CaSr3O4 in Cmmm, #65 by HSE => computed direct gap Eg^dir 4.84 eV, computed band gap including spin-orbit coupling 4.78 eV
GaInCuAgTe4 in I-4, #82 by an optimally tuned hybrid (PBE-based) => tuned fraction of short-range exact exchange 28.6 %, spread of the Wannier function used for tuning 8.31 Å²
OsCs4O4 in C2/m, #12 by r²SCAN => volume per atom 24.9 Å^3/atom
NiBiSe in P213, #198, (100) surface plane by RPBE => CO adsorption energy (RPBE) -0.76 eV, COOH adsorption energy (RPBE) -0.03 eV, RPBE adsorption energy difference (CO minus COOH) -0.72 eV
BaSr4Au2O8 in I4/mmm by r²SCAN => volume per atom 15.6 Å^3/atom
CaCuIn3 in Pmma by r²SCAN+rVV10 => total magnetic moment per atom 0.00 μ_B/atom
holmium orthoniobate in C2/c, #15 by a search for hops corrected in HSE06 (with a learned potential, which alone relaxed some or all structures) (remark: here with no correction for the supercell's size) => O vacancy migration barrier along the lowest-energy path (HSE06) 0.66 eV
Fe7Si4O16 in P21/c, #14 by r²SCAN => volume per atom 10.9 Å^3/atom
NbVCo in Amm2, (111) surface by r²SCAN => surface energy σ 2.88 J m⁻²
Pt3Si in Pnma by r²SCAN => volume per atom 14.8 Å^3/atom
Mg30CoVO32 in P4/mmm by r²SCAN+U => formation energy -2.96 eV atom⁻¹
SrB2S4 in P21/c, #14, (010) surface plane by r²SCAN => ionization potential 5.89 eV
PdFe5 in Cmmm, #65, (031) surface plane by r²SCAN => vacuum work function 3.94 eV
C40 tantalum disilicide in P6422, #181, (11-21) surface plane by r²SCAN => vacuum work function 4.40 eV [experiment: TaSi2 (P6222): work function 4.71 eV (298 K)]
ScSbS3 in Pnma, #62 by r²SCAN => density ρ 3.69 g cm⁻³, decomposition energy ΔEd (compound minus competing phases) 1 meV atom⁻¹, energy of cohesion 4.34 eV atom⁻¹
stannite SnCdAg2S4 by r²SCAN => bulk modulus B 58 GPa
Zn5Te4Se in P3m1, #156 by r²SCAN+rVV10, harmonic => minimum optical phonon frequency at q = 0 (r2SCAN, imaginary given as negative) 18 cm^-1, highest zone-centre mode frequency from r²SCAN, neglecting LO–TO splitting 231 cm^-1, lowest r2SCAN vibrational frequency among modes that double the unit cell (negative for an imaginary mode) 9 cm^-1, frequency of the most unstable phonon mode from r2SCAN (negative, or 0 if all modes are stable) 0 cm^-1, phonon cutoff frequency from r2SCAN 232 cm^-1, first moment of the normalized r2SCAN phonon density of states 132 cm^-1
RbNa8Hg4 in I4/mmm by r²SCAN+rVV10 => density ρ 4.63 g cm⁻³, decomposition energy ΔEd (compound minus competing phases) 21 meV atom⁻¹, energy of cohesion 1.13 eV atom⁻¹, electronic DOS g(EF) 0.44 per eV per atom
Al2MgGe2 in P-3m1, #164, (0001) surface plane by r²SCAN => Ead (intact NH3, r2SCAN) -1.03 eV
RbGdW2O8 in C2/c by r²SCAN+U => bulk modulus B 101 GPa
MnBa2O3 in C2/c, #15 by HSE => computed bandgap 3.17 eV
Cu8Hg3Ge4OsTe8S8 in Imm2, #44 by r²SCAN => volume per atom 23.7 Å^3/atom
Ti2CaSrO6 in Pmc21, #26 by r²SCAN => bulk modulus B 157 GPa
Zn3Cu2Sr in P6/mmm, #191 by r²SCAN => shear modulus 30 GPa, Young modulus 80 GPa